First-principles data

1. free-standing (001) slab of tetragonal (P42/nmc) ZrO2 with 8 cation layers, indexed on a 3.6 × 3.6 × 5.2 Å cell, with 2 H2O taken up on each face per 26 Å² cell: PBEsol on r²SCAN+rVV10 geometries (remark: the same calculation in r2SCAN+rVV10 missed its lab check; it may have no barrier to the lower form; only metastable) surface formation energy (mean of both faces, relative to the crystal and free H2O at 0 K) 0.1 J m-2, mean H2O uptake energy per molecule, relative to the adsorbate-free film (negative if downhill) -1.016 eV
2. a free-standing (100) film of 3 cation layers cut from rutile (P42/mnm) TiO2, bare: r²SCAN+rVV10 (remark: not checked against measurements) surface formation energy (mean of both faces) 1.3 J m-2, abs(E_vac(top face) − E_vac(bottom face)) 0.00 eV
3. free-standing (001) slab of polar orthorhombic (Pca21) Hf0.5Zr0.5O2 with 8 cation layers, polar axis c, Hf and Zr in alternate planes, 1×2 cell, with 1 × (O²⁻ added on the positive face and O²⁻ taken off on the negative face) per 53 Å² cell: r²SCAN on r²SCAN+rVV10 geometries (remark: not checked against measurements) surface formation energy (mean of both faces) 2.0 J m-2, ΔE vs. bulk monoclinic (P21/c) 461.3 meV per cation, total energy of the corresponding bulk phase relative to the bulk m-phase (P21/c) 55.3 meV per cation, electron potential energy in vacuum outside the positive polar surface minus that outside the negative one -0.42 eV
4. free-standing (110) slab of monoclinic (P21/c) HfO2 with 8 cation layers, with 3 × (O added as a peroxide) on each face per 38 Å² cell: one-shot HSE06 on r²SCAN+rVV10 orbitals and geometries (remark: not checked against measurements) surface formation energy (mean of both faces, relative to the crystal and free O2 at 0 K) 2.4 J m-2, excess energy over the bulk monoclinic (P21/c) polymorph and free O2 molecules at 0 K 714.4 meV per cation, ΔE per O added as peroxide (from bare film + O2, ΔE < 0 favourable) 0.711 eV, Δ(E_vac − E_VBM) relative to the bare film (bulk VBM, mean of the two faces) 1.79 eV